First-principles data

[DFT-PBE] Na6Cl5Br (P2/m), Vac_Na (q = 0) (site 3 of 4), 24 atoms/cell: mean radial shift ⟨Δr⟩ of the defect's first neighbours (negative if inward) = 0.041 Å, displacement d_max of the most displaced host atom = 0.145 Å
[DFT-PBEsol] ordered Si0.5Ge0.375Sn0.125 (P3m1), Si_Sn (q = 0), 32 atoms/cell: mean radial shift ⟨Δr⟩ of the defect's first neighbours (negative if inward) = -0.156 Å, displacement d_max of the most displaced host atom = 0.192 Å
[DFT-PBEsol] SnSi2O6 (C2), Vac_Sn (q = 0), 36 atoms/cell: mean radial shift ⟨Δr⟩ of the defect's first neighbours (negative if inward) = 0.031 Å, displacement d_max of the most displaced host atom = 0.260 Å
[DFT-PBE] PtNiSi2 (Pmn21), Si_Pt (q = 0), 32 atoms/cell: mean radial shift ⟨Δr⟩ of the defect's first neighbours (negative if inward) = -0.006 Å, displacement d_max of the most displaced host atom = 0.189 Å
[DFT-PBE] rock-salt PbSe (Fm-3m), neutral Se-on-Pb antisite, 32-atom cell: mean radial shift ⟨Δr⟩ of the defect's first neighbours (negative if inward) = -0.054 Å, displacement d_max of the most displaced host atom = 0.054 Å
[DFT-PBEsol] Nb6BiSb (Pm-3), neutral Sb vacancy, 32-atom cell: mean radial shift ⟨Δr⟩ of the defect's first neighbours (negative if inward) = -0.031 Å, displacement d_max of the most displaced host atom = 0.032 Å
[r2SCAN+rVV10] 2H-MoSe2 (P63/mmc), neutral Mo vacancy, 24-atom cell: mean radial shift ⟨Δr⟩ of the defect's first neighbours (negative if inward) = -0.037 Å, displacement d_max of the most displaced host atom = 0.038 Å
[DFT-PBE] kyawthuite (BiSbO4), Bi_Sb (q = 0), 36 atoms/cell: mean radial shift ⟨Δr⟩ of the defect's first neighbours (negative if inward) = 0.105 Å, displacement d_max of the most displaced host atom = 0.137 Å
[DFT-r2SCAN] Sr3Ir2O7 (Ccce), neutral Sr vacancy (8-fold site), 48-atom cell: mean radial shift ⟨Δr⟩ of the defect's first neighbours (negative if inward) = 0.094 Å, displacement d_max of the most displaced host atom = 0.193 Å
[DFT-PBE] θ-Al2O3, Vac_O (q = 0) (site 1 of 3), 30 atoms/cell: mean radial shift ⟨Δr⟩ of the defect's first neighbours (negative if inward) = -0.054 Å, displacement d_max of the most displaced host atom = 0.215 Å
[DFT-PBE] InGaPAs (P3m1), neutral As-on-In antisite, 36-atom cell: mean radial shift ⟨Δr⟩ of the defect's first neighbours (negative if inward) = -0.023 Å, displacement d_max of the most displaced host atom = 0.071 Å
[PBE+D3(BJ)] NbWMo2S8 (P3m1), Vac_Mo (q = 0) (site 1 of 2), 36 atoms/cell: mean radial shift ⟨Δr⟩ of the defect's first neighbours (negative if inward) = 0.059 Å, displacement d_max of the most displaced host atom = 0.102 Å
[DFT-r2SCAN] ordered Hf0.25Zr0.75SiS (I4mm), Vac_Si (q = 0), 24 atoms/cell: mean radial shift ⟨Δr⟩ of the defect's first neighbours (negative if inward) = 0.005 Å, displacement d_max of the most displaced host atom = 0.081 Å
[DFT-r2SCAN] TiW (P21/m), Vac_Ti (q = 0), 32 atoms/cell: mean radial shift ⟨Δr⟩ of the defect's first neighbours (negative if inward) = -0.038 Å, displacement d_max of the most displaced host atom = 0.257 Å
[DFT-r2SCAN] cubic NbC, Vac_C (q = 0), 32 atoms/cell: mean radial shift ⟨Δr⟩ of the defect's first neighbours (negative if inward) = 0.117 Å, displacement d_max of the most displaced host atom = 0.117 Å
[DFT-r2SCAN] NaSi2 (P4132), Vac_Na (q = 0), 24 atoms/cell: mean radial shift ⟨Δr⟩ of the defect's first neighbours (negative if inward) = -0.012 Å, displacement d_max of the most displaced host atom = 0.116 Å